DFT results

We ran r²SCAN on the (110) surface of NiBiO<sub>4</sub> (space group I4<sub>1</sub>md) (slab thickness = 9.5 Å) and found that its maximum local spin moment is 0.979 Bohr magnetons.